HSE03 run on Y2Ir4GeSi3 (space group No. 115) finished: DOS within ~0.4 eV of EF = 0.401 states/eV per atom